Simulation summary

compound & space group & system & theory & greatest distance moved by any host atom [Å] \\
\hline
Nb₅Si₄ & P6₃/mcm, No. 193 & neutral boron interstitial, 36 atoms per supercell & r2SCAN & 0.369 \\
CuInCrS4 & Imma & neutral Cr interstitial, 28-atom cell & PBEsol & 0.321 \\
MoOBr4 & I4 & neutral Br interstitial, 30-atom cell & r²SCAN+rVV10 & 0.762 \\
TiSnF₆ & C2/c, No. 15 & neutral hydrogen interstitial, 48 atoms per supercell & r2SCAN & 0.354 \\